Calculated properties

compound, symmetry, system, theory, remark, result
Heusler FeCo2In, -, -, RPBE, -, magnetic moment 1.3 Bohr magnetons per atom
trigonal In2 Se1 Te1, P3m1, "2D sheet, 2-layer", HSE06@PBE, -, EA 4.2 eV
orthorhombic Ge1 Ni1 Pt1 Si1, Pmc2_1, "(010) surface, 11.8 Å slab", GGA-PBEsol, -, average DOS within approximately ±0.2 eV of the Fermi level 0.472 states/eV per atom
orthorhombic Al1 As1 Ga3 P2 Sb1, Aem2, "Al-site Be, substituted fraction x = 1/4", GGA-PBEsol, doubtful, energy of substitution 0.7 eV
orthorhombic Nb1 Si4 Ti1, Amm2, "(010) surface, 5.3 Å slab", RPBE, -, average DOS within approximately ±0.2 eV of the Fermi level 0.673 states/eV per atom
trigonal Al3 As5 Ga3 Sb1, P3m1, "neutral antisite As on the Sb sublattice, 48-atom cell, μ_i = μ_i(pure element)", GGA-PBEsol, -, formation energy E_f -0.6 eV
triclinic K2 Mo1 O4, P-1, "K-site Sr (site 2 of 2), substituted fraction x = 1/8", r2SCAN+rVV10, -, theoretical largest gap near E_F 3.626 eV; theoretical electronic gap between occupied and empty levels 0.261 eV
wurtzite InN, P63mc, "neutral N vacancy, 36-atom cell, In-rich", PET-OMat-S+D3(BJ) (machine-learned potential), -, formation energy E_f 1.2 eV
trigonal Cd2 P1 Sb1 Sr1, P3m1, -, GGA-PBEsol, without LO-TO splitting, maximum zone-center phonon frequency (no LO-TO splitting) 215 cm^-1
InAl3Sb4, Pmm2, -, MACE-MPA-0 (machine-learned potential), -, E_form -0.1 eV atom⁻¹
CdZnSe2, R3m, "(11-20) surface, 12.6 Å film", r²SCAN, -, EA 4.2 eV
Si, -, "(001) surface, 5.4 Å film with H-terminated surfaces", MACE-MPA-0 (machine-learned potential), -, E_surf with the bulk solid and H2 molecules as reference states 0.513 J/m2
Fe3PtPd2, P4/mmm, "(110) surface, 7.7 Å film", GGA-PBEsol, -, magnetic moment 1.7 Bohr magnetons per atom
monoclinic In6 S1 Se3 Te2, Cm, -, PBEsol+D3(BJ), doubtful: it includes the strain energy of another functional's geometry, mixing energy relative to In6Se5S and In6Te5S in the Cm structure 8.448 meV per atom
trigonal Ge2 Se1 Sn1 Te2, P3m1, -, GGA-PBEsol, -, unit-cell edge length a 4.170 angstrom; c 10.43 angstrom; density 6.325 g/cc; average nearest-neighbor distance 2.840 angstrom; closest atom–atom distance 2.838 angstrom
Pt2Mo-type VNi2, -, "(110) surface, 10.2 Å slab", optB86b-vdW, doubtful: it includes the strain energy of another functional's geometry, surface energy per unit area 2.6 J/m2